Calculated properties

* Rh [#225], sheared along [001] on (110), cell otherwise free to relax: DFT-r2SCAN (remark: run without spin, though a magnetic state lies lower at the highest stress; past the first instability in r2SCAN) separation of the neighboring rhodium atoms pulled apart most when sheared to 14% strain 2.844 Å, separation of the neighboring rhodium atoms pulled apart most when sheared to 17.5% strain 2.891 Å, separation of the neighboring rhodium atoms pulled apart most when sheared to 21% strain 2.941 Å, separation of the neighboring rhodium atoms pulled apart most when sheared to 24.5% strain 2.993 Å, separation of the neighboring rhodium atoms pulled apart most when sheared to 28% strain 3.051 Å, separation of the neighboring rhodium atoms pulled apart most when sheared to 29.8% strain 3.081 Å